HSE06 gives TaZr3CN3 in Pmm2 a calculated band gap of 0.00 eV.

HSE06 gives Li2HgGeS2Se2 in C2 a calculated band gap of 2.30 eV.

SOGGA11 predicts that Ni5PdSn2 in I4/mmm has a calculated band gap of 0.00 eV.

HSE06 predicts that SnAuBa in P63/mmc (-0.75% biaxial strain in the (11-20) plane) has a calculated band gap of 0.00 eV.

TASK predicts that Li3Sb in Fm-3m has a calculated band gap of 1.94 eV. When Li3Sb (Fm-3m) is measured, the band gap is 1.25 eV (β).

OFR2 predicts that SnMgTe2 in R-3m (at 2 GPa) has a calculated band gap of 0.00 eV.

HSE06 predicts that Hf4Ru in I4/m (at 6 GPa) has a calculated band gap of 0.00 eV.

HSE06 predicts that Cu2SrSiS3Se in P1 (+1.6% biaxial strain in the (001) plane) has a calculated band gap of 2.65 eV.